r²SCAN+rVV10 run on bare Pt(111) slab, Hf atom (in C6H18HfN3; bonded to 3 N, and to 3 Pt of the surface) of the adsorbed product of the step Hf(NMe2)4 → Hf(NMe2)3* + NMe2*, adsorption density 0.94 nm⁻² (remark: the program warned about the relaxation's electronic state; the product may have lower forms) finished: shortest bond length Hf-N = 2.03 Å, longest bond length Hf-N = 2.19 Å, shortest bond length Hf-Pt (to the surface) = 2.68 Å, longest bond length Hf-Pt (to the surface) = 3.43 Å, height above the adsorbate-free surface's top heavy atom = 2.4 Å